Computed values

PtSi$_{2}$Zr [Pmn2$_{1}$], (100) slab, 6.1 Å film by PET-OMAD-S (machine-learned potential) → specific surface energy 1.39 J/m2
tungsten silicide (WSi$_{2}$), (110) slab, about 9 Å thick, with Mo for the outermost W by PBEsol → avg. NN distance r$_{NN}$ 2.529 Å, vertical distance between the top and bottom atoms 6.821 Å, distance from a substituted site to the nearest host atom in the film 2.498 Å